Compound; Case; Functional; Remark; ΔG of adsorption at 200 °C and a pressure of 10 Pa, harmonic adsorbate model [eV]; ΔG of adsorption at 300 °C and a pressure of 10 Pa, harmonic adsorbate model [eV]; ΔG of adsorption at 400 °C and a pressure of 10 Pa, harmonic adsorbate model [eV]
CpH adsorbed on Ru(10-11); -; RPBE//rev-vdW-DF2; "the same calculation in rev-vdW-DF2 missed its lab check on binding energies; some starts fell apart, so it may be short-lived"; 0.25; 0.53; 0.82
Rh(hfac)(CO)2 adsorbed on Rh(211); hfac: hexafluoroacetylacetonate; RPBE//rev-vdW-DF2; the same calculation in rev-vdW-DF2 missed its lab check on binding energies; -0.02; 0.27; 0.55
SiCl3I adsorbed on the Si-terminated Mo3Si(110) surface; -; rev-vdW-DF2; "this method missed its lab check on binding energies; an adsorbed state has a lower form, perhaps behind a barrier"; 0.56; 0.81; 1.06
CH2CHCCH on Mo(111); -; rev-vdW-DF2; this method missed its lab check on binding energies; -2.71; -2.41; -2.11
CH3N(CH3)CH2CH2NCH2 adsorbed on the Si-terminated CoSi2(111) surface; -; r2SCAN+rVV10//rev-vdW-DF2; the same calculation in rev-vdW-DF2 missed its lab check on binding energies; -0.72; -0.39; -0.06
HCN adsorbed on Hf/N-terminated HfN(100); -; RPBE//rev-vdW-DF2; "the same calculation in rev-vdW-DF2 missed its lab check on binding energies; the program warned about an electronic state"; -0.07; 0.18; 0.43
CH3CH(CH3)NHCCH adsorbed on Co/Si-terminated CoSi(100); -; RPBE//rev-vdW-DF2; the same calculation in rev-vdW-DF2 missed its lab check on binding energies; -0.40; -0.10; 0.20
C2H2 adsorbed on Ni(111); -; r2SCAN+rVV10//rev-vdW-DF2; the same calculation in rev-vdW-DF2 missed its lab check on binding energies; -1.76; -1.51; -1.25
AlF3 on Ir(111); -; rev-vdW-DF2; this method missed its lab check on binding energies; 0.01; 0.25; 0.49
PH3 on Co(0001); -; r2SCAN+rVV10//rev-vdW-DF2; "the same calculation in rev-vdW-DF2 missed its lab check on binding energies; some starts fell apart, so it may be short-lived"; -0.29; -0.07; 0.15
WO2I adsorbed on W(110); -; RPBE//rev-vdW-DF2; "the same calculation in rev-vdW-DF2 missed its lab check on binding energies; some starts fell apart, so it may be short-lived"; -2.32; -2.02; -1.72
AlH(CH3)I adsorbed on Al-terminated γ-TiAl(110); -; RPBE//rev-vdW-DF2; "the same calculation in rev-vdW-DF2 missed its lab check on binding energies; some starts fell apart, so it may be short-lived"; 0.14; 0.42; 0.69